Calculations on a threefold-coordinated N with a dangling bond (bonded to three Ga) near Si3N4/GaN interfaces on polar GaN faces (0.9 Å into the GaN from interface 2, the N face, (000-1), of GaN against Si3N4, total charge +1, reaction: N-H + H on an anion → bare N + H2) with r²SCAN (remark: one path at one site in one model; an end point may not be fully relaxed; the path dips below its start; not checked against measurements) yield an energy of the initial state relative to the neutral dangling bond alone, H2 in the gas and a hole at the valence edge of GaN of -3.43 eV.
Calculations on an N dangling bond bonded to three Ga in the Al2O3/GaN(0001) interfacial region (1.0 Å into the GaN from interface 2, the N face, (000-1), of GaN against Al2O3, total charge +1, reaction: among the atoms of N-H + H on an anion, a step that breaks N-H, O-H, Al-O, Al-O and Al-O and forms N-H, O-Al and O-H) with HSE (remark: one path at one site in one model; the reactants have a lower arrangement; not checked against measurements) yield an energy of the initial state relative to the neutral dangling bond alone, H2 in the gas and a hole at the valence edge of GaN of -3.52 eV.